- rhombohedral elemental bismuth: DFT (LDA) density of electronic states g(E) within roughly 0.2 eV on either side of the Fermi level 0.099 states/eV per atom
- (100)-oriented tetragonal TiGeSb surface in No. 129, 7.4 Å slab: DFT (PBE) density of electronic states g(E) within roughly 0.2 eV on either side of the Fermi level 0.738 states/eV per atom
- CrPtTe2 in P-3m1, (11-20) surface, 6.2 Å film: WC density of electronic states g(E) within roughly 0.2 eV on either side of the Fermi level 0.645 states/eV per atom, largest local magnetic moment (spin contribution) 3.659 μ_B
- (110)-oriented tetragonal TiHfCN surface in No. 123, 4.4 Å slab: DFT (PBEsol) density of electronic states g(E) within roughly 0.2 eV on either side of the Fermi level 0.329 states/eV per atom
- trigonal MnFeNi in No. 156: DFT (PBEsol) density of electronic states g(E) within roughly 0.2 eV on either side of the Fermi level 1.289 states/eV per atom, mean carrier speed at the Fermi energy 2.779 10⁵ m/s
- RuCuAl4 in P4/nmm, (100) surface, 10.3 Å film: r2SCAN+SOC density of electronic states g(E) within roughly 0.2 eV on either side of the Fermi level 0.426 states/eV per atom
- orthorhombic NbWTe4 in No. 31, 2D sheet, 2 layers thick: PBE+D3(BJ) density of electronic states g(E) within roughly 0.2 eV on either side of the Fermi level 0.395 states/eV per atom
- (10-10)-oriented trigonal Fe2Ni surface in No. 164, 7.0 Å slab: DFT (PBEsol) density of electronic states g(E) within roughly 0.2 eV on either side of the Fermi level 0.944 states/eV per atom, spin polarization around the Fermi energy -45.97 %, largest local magnetic moment (spin contribution) 2.802 μ_B
- monoclinic CaZrCo4Si4 in No. 12: DFT (PBE) density of electronic states g(E) within roughly 0.2 eV on either side of the Fermi level 0.531 states/eV per atom
- (010)-oriented monoclinic HfZrN2 surface in No. 12, 7.9 Å slab: DFT (r2SCAN) density of electronic states g(E) within roughly 0.2 eV on either side of the Fermi level 0.548 states/eV per atom
- LaNiZn in P-62m: DFT (LDA) density of electronic states g(E) within roughly 0.2 eV on either side of the Fermi level 0.692 states/eV per atom
- cubic AuBi2 in No. 225: DFT (PBE) (remark: doubtful) density of electronic states g(E) within roughly 0.2 eV on either side of the Fermi level 0.271 states/eV per atom
- hexagonal tungsten monocarbide (WC) in No. 194, (10-10) facet, 12.6 Å slab: DFT (PBE) density of electronic states g(E) within roughly 0.2 eV on either side of the Fermi level 0.321 states/eV per atom
- trigonal CoNi2 in No. 164: DFT (LDA) density of electronic states g(E) within roughly 0.2 eV on either side of the Fermi level 1.154 states/eV per atom, mean carrier speed at the Fermi energy 3.150 10⁵ m/s, spin polarization around the Fermi energy -71.01 %, largest local magnetic moment (spin contribution) 1.533 μ_B
- (0001)-oriented trigonal MoGaSi surface in No. 153, 11.0 Å slab: RPBE density of electronic states g(E) within roughly 0.2 eV on either side of the Fermi level 0.670 states/eV per atom
- (010)-oriented orthorhombic TaWSi4 surface in No. 65, 12.0 Å slab: DFT (PBE) density of electronic states g(E) within roughly 0.2 eV on either side of the Fermi level 0.427 states/eV per atom
- β-brass (CuZn): DFT (PBEsol) density of electronic states g(E) within roughly 0.2 eV on either side of the Fermi level 0.243 states/eV per atom, mean carrier speed at the Fermi energy 13.51 10⁵ m/s
- orthorhombic FePtNi2 in No. 74: BLYP density of electronic states g(E) within roughly 0.2 eV on either side of the Fermi level 0.813 states/eV per atom, spin polarization around the Fermi energy -61.53 %, largest local magnetic moment (spin contribution) 2.982 μ_B
- 1T-chromium ditelluride: DFT (LDA) density of electronic states g(E) within roughly 0.2 eV on either side of the Fermi level 0.541 states/eV per atom, mean carrier speed at the Fermi energy 4.798 10⁵ m/s, spin polarization around the Fermi energy 54.74 %, largest local magnetic moment (spin contribution) 2.566 μ_B
- B20 PtAl in P213: r2SCAN+rVV10 (remark: doubtful) density of electronic states g(E) within roughly 0.2 eV on either side of the Fermi level 0.165 states/eV per atom
- orthorhombic FeNiB2 in No. 26: DFT (LDA) (remark: doubtful) density of electronic states g(E) within roughly 0.2 eV on either side of the Fermi level 0.211 states/eV per atom
- HfTa2C3 in P-3m1, (10-10) surface, 8.3 Å film: DFT (PBE) density of electronic states g(E) within roughly 0.2 eV on either side of the Fermi level 0.346 states/eV per atom
- (100)-oriented orthorhombic ZrPtSi2 surface in No. 31, 6.1 Å slab: DFT (PBEsol) density of electronic states g(E) within roughly 0.2 eV on either side of the Fermi level 0.498 states/eV per atom
- rhombohedral TaSeS in No. 160, 2D sheet, 1 monolayer: DFT (LDA) density of electronic states g(E) within roughly 0.2 eV on either side of the Fermi level 0.812 states/eV per atom